Simulation summary

## Hg$_{3}$SSe$_{2}$ (Cc)
r2SCAN meta-GGA results
a: 7.464 Å
unit-cell edge length b: 12.94 Å
c-axis lattice parameter: 7.462 Å
crystal density: 7.735 g/cm³
⟨d$_{NN}$⟩: 2.604 Å
cell angle beta (conventional cell): 109.4 °

## Ni7Cu2 (P-31m)
PBEsol+DMFT results
largest persistent d-electron local moment in the paramagnet: 0.333 Bohr magnetons
largest instantaneous d-shell moment m$_{inst}$: 1.027 Bohr magnetons

## In$_{2}$Ga$_{2}$Se$_{3}$Te (Pm)
HSE06+D3(BJ) results
computed largest spacing between adjacent energy levels near the Fermi level: 1.055 eV
computed E$_{gap}$ (HOMO-LUMO): 1.055 eV

## Rb$_{2}$LiRhBr$_{6}$ (10$\bar{1}$0) surface (P$\bar{3}$m1), 18.9 Å film
HSE12s+SOC results
electron affinity: 3.3 eV

## MgLa2Co2 (P4/mbm)
PET-OMat-S (machine-learned potential) results
bulk modulus B: 49 GPa

## cubic CsCdCl3 (Pm-3m), neutral Cs vacancy, 40-atom cell
PBE0 results
remark: doubtful
total spin moment per cell: 1 Bohr magnetons

## Cd$_{3}$HgZn$_{4}$Te$_{8}$ (R3m), substitutional vanadium impurity at the Zn site (site 2 of 4), 1 in 12
r2SCAN meta-GGA results
a: 4.483 Å
c-axis lattice parameter: 88.14 Å
average bond length at the dopant site (4 nearest neighbors): 2.753 Å
change in average atomic volume: 0.429 %

## pyrochlore Sc$_{2}$Mn$_{2}$O$_{7}$, substitutional Re impurity at the Mn site, 1 in 8
r²SCAN+rVV10 results
total spin moment per cell: 24 Bohr magnetons
largest single-site spin moment (m$_{max}$): 2.760 Bohr magnetons

## MgCdZn$_{2}$O$_{4}$ (Amm2), substitutional Mn impurity at the Zn site, 1 in 8
r2SCAN meta-GGA results
total spin moment per cell: 5 Bohr magnetons
largest single-site spin moment (m$_{max}$): 4.395 Bohr magnetons

## WMn2Pt9 (P4/mmm), neutral H interstitial, 24-atom cell, from the pure elements
DFT (PBEsol) results
E$_{f}$: 0.3 eV

## Cd$_{2}$Zn$_{3}$S$_{3}$Se$_{2}$ (Imm2)
HSE06 hybrid DFT results
formation energy: -0.8 eV/atom

## BeSb$_{2}$ (C2/c), substitutional Pb impurity at the Sb site (site 4 of 5), 2.08% Pb
HSE06 hybrid DFT results
remark: doubtful
computed largest spacing between adjacent energy levels near the Fermi level: 0.479 eV
computed E$_{gap}$ (HOMO-LUMO): 0.000 eV

## CrPO$_{5}$, substitutional S impurity at the P site in a sheet, 1 in 4
HSE12s results
vacuum work function: 6.4 eV

## Tl$_{3}$CO$_{3}$F (P6$_{3}$/m), substitutional B impurity at the C site, 1 in 4
r2SCAN meta-GGA results
remark: doubtful: the moment doesn't fit the electron count, so bands are partly filled on this k-mesh
total spin moment per cell: 0.875 Bohr magnetons
largest single-site spin moment (m$_{max}$): 0.177 Bohr magnetons

## BaPtSn$_{3}$ (I4mm), substitutional Sb impurity at the Sn site (8-fold site), 1 in 15
optB88-vdW results
mean density of states in a window of roughly ±0.4 eV centred on E$_{F}$: 0.352 states/eV per atom

## MgZnSe$_{2}$ (Cm), neutral Mg monovacancy (site 2 of 2), under +0.8% of biaxial strain in the (10-10) plane ({211} on the underlying cubic axes), 32-atom cell, from the pure elements
LAK results
remark: doubtful: it includes the strain energy of another functional's geometry
E$_{f}$: 5.4 eV